With PET-OMat-S+D3(BJ) (machine-learned potential), we obtain for Rb2KNb3O9 (space group P3m1) (at 6 GPa) a volume of 13.1 Å³/atom.